DFT results

W2RuAg (P4/mmm) | rVV10 | average DOS within approximately ±0.4 eV of the Fermi level 0.661 states/eV per atom
tetragonal Ni₂Ta₃ (I4/mmm) | MS-PBEl | average DOS within approximately ±0.4 eV of the Fermi level 0.782 states/eV per atom
A15 Nb3Sn (Pm-3n) | TM (remark: doubtful: the average over energy may be far from the value at the Fermi level itself, and can even change the other way) | average DOS within approximately ±0.4 eV of the Fermi level 1.170 states/eV per atom
rhombohedral CoCuNiSi₃ (R3m) | GGA-PBEsol | average DOS within approximately ±0.4 eV of the Fermi level 0.456 states/eV per atom
orthorhombic Ir₅Mn₂Rh₅ (Pmma), superlattice with 2/2 periodicity | r²SCAN | average DOS within approximately ±0.4 eV of the Fermi level 0.939 states/eV per atom | DOS spin polarization near E_F 27.58 % | largest atomic spin magnetic moment 3.428 μB
orthorhombic Ba₄PdPtSr₆ (Pmmn), superlattice with 2/2 periodicity | r²SCAN | average DOS within approximately ±0.4 eV of the Fermi level 0.959 states/eV per atom
Y2Ni2Au (Cmmm) | r²SCAN | average DOS within approximately ±0.4 eV of the Fermi level 0.712 states/eV per atom
orthorhombic NbO₄Ru (Cmmm), superlattice with 1/1 periodicity | SCAN+rVV10 | average DOS within approximately ±0.4 eV of the Fermi level 0.626 states/eV per atom